Simulation summary

monoclinic ordered Si0.5Ge0.5SeS (P2_1, #4), superlattice with a 2 + 2 repeat | PET-MAD-S 1.6+D3(BJ) (machine-learned potential) | average volume per atom 25.3 Å³ per atom
tetragonal ordered Ba3Sn0.5Ge0.5O (P4/mmm, #123), superlattice with a 1 + 1 repeat | SOGGA | ΔE_f -1.42 eV per atom
orthorhombic AsGeMgSb (I2_12_12_1, #24), superlattice with a 3 + 3 repeat | DFT-PBEsol | ΔE_f -0.12 eV per atom
tetragonal GeNSr (P4/nmm, #129) | hybrid DFT (HSE06) | bulk elastic modulus 70 GPa